When the (110) orthorhombic LaOS surface (Cmce) (5.4 Å thick) is calculated with PBE+D3(BJ), the electron affinity is 2.0 eV.
We ran GGA-PBE on the (001) monoclinic ordered Ge0.4Si0.6 surface (C2/m) (5.4-Å-thick slab passivated with hydrogen) and found that its electron affinity is 3.2 eV.